First-principles data

[r2SCAN+rVV10] monoclinic Sr₂Pd in No. 12: computed band gap energy E_g of the free-standing monolayer = 0.00 eV
[HSE06] trigonal NiHfCl₆ in No. 163: computed band gap energy E_g of the free-standing monolayer = 4.58 eV
[r2SCAN+rVV10] trigonal SrCaN in No. 156: computed band gap energy E_g of the free-standing monolayer = 0.00 eV
[HSE06] monoclinic GaIrS₃ in No. 11: computed band gap energy E_g of the free-standing monolayer = 2.11 eV
[r2SCAN+rVV10] LaNI in C2/m: computed band gap energy E_g of the free-standing monolayer = 0.86 eV, computed minimum vertical band gap of the free-standing layer = 0.96 eV, computed single-layer band gap including spin-orbit interaction = 0.85 eV
[HSE06] monoclinic Ag₂TeO₃ in No. 12: computed band gap energy E_g of the free-standing monolayer = 3.21 eV
[HSE06] rhombohedral BiSbTe₃ in No. 160: computed band gap energy E_g of the free-standing monolayer = 1.20 eV
[HSE06] orthorhombic SrSnOSe in No. 62: computed band gap energy E_g of the free-standing monolayer = 2.85 eV